Calculated properties

r²SCAN on r²SCAN+rVV10 geometries run on hydroxylated α-Al2O3(0001) surface with 15.3 bridging OH groups per nm², surface O atom (bonded to H, and to Sn of the adsorbate; 3.2 Å above the adsorbate-free surface's top heavy atom) beside reacted SnF4 (split into F3HOSn (with OH from the slab, on O) and F (on Al)), coverage 0.73 × 10¹⁴ cm⁻² (remark: other products may be lower) finished: ground-state Bader charge of O = -1.19 e
r2SCAN meta-GGA run on amorphous indium gallium zinc oxide with an atomic ratio of In:Ga:Zn = 2:1:1, O atom (neighbours Ga at 1.83 Å (which has 4 O), Zn at 2.04 Å (4 O), In at 2.13 Å (5 O), Zn at 2.32 Å (4 O); 2.01 Å from the defect) at an O vacancy (charge +2; the missing O was bonded to 1 In, 1 Ga and 2 Zn; nearest metals Zn at 1.9 Å, In at 2.4 Å, Zn at 2.8 Å, Ga at 2.8 Å and Ga at 3.6 Å) (remark: not checked against measurements; a learned potential made the glass; includes a lasting rearrangement of the glass; without the cell's charged background, about 0.2 eV higher per unit of positive charge; with the core hole its sign may differ) finished: initial-state contribution to the O 1s binding energy shift from the average over O atoms in the defect-free film = 0.79 eV, change in the atom's initial-state O 1s binding energy on introducing the defect = 1.07 eV